Calculated properties

At the GGA-PBEsol level, boron interstitial at an edge dislocation with Burgers vector b = 1/2⟨110⟩ in aluminum (Fm-3m) (Burgers vector b = 1/2⟨110⟩, ξ = ⟨112⟩, glide on (111), linear defect density of 1 per 9.8 Å) shows a nearest-neighbor distance of B at the dislocation core of 2.14 Å, a Löwdin charge on B at the dislocation core of -0.94 e, a distance of the lowest-energy site from the dislocation core centre of 0.7 Å and an excess Voronoi volume of its most stable site in the clean dislocation core of 3.0 %. At the GGA-PBEsol level, boron interstitial at an edge dislocation with Burgers vector b = 1/2⟨110⟩ in copper (Fm-3m) (Burgers vector b = 1/2⟨110⟩, ξ = ⟨112⟩, glide on (111), linear defect density of 1 per 8.7 Å) shows a nearest-neighbor distance of B at the dislocation core of 1.93 Å, a Löwdin charge on B at the dislocation core of -1.50 e, a distance of the lowest-energy site from the dislocation core centre of 4.1 Å and an excess Voronoi volume of its most stable site in the clean dislocation core of 2.9 %. At the r²SCAN level, boron on the gallium site at the undissociated basal-plane screw dislocation in gallium(III) nitride (P63mc) (Burgers vector 1/3⟨11-20⟩, line along ⟨11-20⟩, core structure: shuffle set, in the middle of a six-membered ring, one defect per 12.7 Å of line) shows a nearest-neighbour distance of B in the bulk, charge state 0 of 1.66 Å, a Löwdin atomic charge on B in the bulk (q = 0) of 0.41 e and a ΔV_rel (bulk, q = 0) of -13.2 Å³. At the r²SCAN level, B_i at the 30° Shockley partial in silicon (Fd-3m) (Burgers vector 1/6⟨112⟩, line along ⟨110⟩, glide plane (111), core structure: glide set, with its core atoms paired along the line, one defect per 15.4 Å of line) shows a shortest bond length of B at the dislocation core in the 0 charge state of 2 Å, a Loewdin partial charge of the boron atom at the dislocation core, for overall defect charge 0 of -0.57 e, a m_Hirshfeld(B) at the dislocation core, q = 0 of 0.27 μB, a distance of the lowest-energy site from the dislocation core centre, charge state 0 of 1.1 Å and an excess Voronoi volume of its most stable site in the clean dislocation core, for charge state 0 of 1.3 %. At the GGA-PBEsol level, interstitial B at the 1/2⟨111⟩ screw dislocation in Mo (Im-3m) (Burgers vector 1/2⟨111⟩, line along ⟨111⟩, one defect per 8.1 Å of line) shows a nearest-neighbor distance of B at the dislocation core of 2.12 Å, a Löwdin charge on B at the dislocation core of -0.88 e, a distance of the lowest-energy site from the dislocation core centre of 1.2 Å and an excess Voronoi volume of its most stable site in the clean dislocation core of 2.8 %. According to GGA-PBEsol, boron interstitial at an edge dislocation with Burgers vector b = 1/2⟨111⟩ in tungsten (Im-3m) (Burgers vector b = 1/2⟨111⟩, ξ = ⟨112⟩, glide on (110), linear defect density of 1 per 7.7 Å) has a nearest-neighbor distance of B at the dislocation core of 2.19 Å, a Löwdin charge on B at the dislocation core of -0.85 e, a distance of the lowest-energy site from the dislocation core centre of 1.0 Å and an excess Voronoi volume of its most stable site in the clean dislocation core of 5.9 %.